Simulation summary

formula	symmetry	system	functional	remark	highest Γ-point phonon frequency [cm⁻¹]	expt.
Hf3GeC	Cmcm	-	MACE-MPA-0 (machine-learned potential)	without LO-TO splitting	496	-
V2IrC	R3m	+0.5% uniaxial strain along [11-20]	PET-OMat-S (machine-learned potential)	without LO-TO splitting	725	-
RaAu2Br6	Immm	-	GGA-PBEsol	without LO-TO splitting	233	-
Sc2SiGeO7	Cm	-	r²SCAN	without LO-TO splitting	1105	-
LaAgAlSi2	I4mm	-	PET-OMat-S (machine-learned potential)	without LO-TO splitting	326	-
Ca2AgCuP2	P-6m2	-	HSE	without LO-TO splitting	307	-
rutile tin(IV) oxide	-	-2% uniaxial strain along [001]	rigid-ion Morse (force field)	without LO-TO splitting	862	unstrained SnO2 (rutile, P42/mnm): highest zone-centre phonon 782 cm⁻¹ (single crystal, B2g)
SrZnAgSn2	I-4m2	-	PET-OMat-S (machine-learned potential)	without LO-TO splitting	166	-